Computed values

- gas-phase ion-pair formation e⁻ + CoF(iPr-amd) → Co(iPr-amd)⁺ + F⁻ + e⁻, iPr-amd: N,N'-diisopropylacetamidinato: B2GP-PLYP-D3(BJ)//ωB97X-D3(BJ) (remark: not checked against measurements) 0 K thermochemical limit for the reaction 8.11 eV
- reaction RhCp(CO)2* → RhCp(CO)* + CO* on Rh(100): rev-vdW-DF2 (remark: this method missed its lab check; an adsorbate's ring lies on the surface, and has nearly left its metal) forward barrier Ea,fwd, referenced to the adsorbed reactant 0.14 eV